A surface Rh atom (bonded to 9 Rh, and to O of the adsorbate; 0.1 Å above the adsorbate-free surface's top heavy atom) beside intact adsorbed tBuOH on clean Rh(111) surface (adsorbate coverage of 1.01 per nm²) was studied in RPBE ΔSCF on r²SCAN+rVV10 geometries (remark: its lab check passed, but had no case like this), where its Rh 3d5/2 core-level binding energy (CLBE, Fermi-level reference, aligned to one measured peak) equals 306.97 eV and its Rh 3d5/2 binding energy shift relative to the substrate peak equals -0.25 eV.